Calculated properties

Ca2SiS4 in Pnma, Pm on Ca's site, site 4c at 0.23 0.25 0.48, in the growth that favours it most; r2SCAN with HSE06 band edges (remark: further charges may be stable); E_f(q = +1, EF = E_VBM) -1.95 eV; E_f(q = 0, EF = E_VBM) 1.42 eV; E_f(q = -2, EF = E_VBM) 10.15 eV
SrPd2As2 in I4/mmm, (103) surface, ending in Pd over As; r2SCAN meta-GGA; mean in-plane tensile surface stress 0.7 N/m
orthorhombic BaCaMgAsP in No. 36; r2SCAN+rVV10 with HSE06 band edges; p-type limit of EF − EV -0.28 eV; n-type pinning energy below the conduction band minimum -0.66 eV
Sr3V0.5P1.5O8 in No. 166, random alloy; r2SCAN meta-GGA; heat of formation -3.1 eV/atom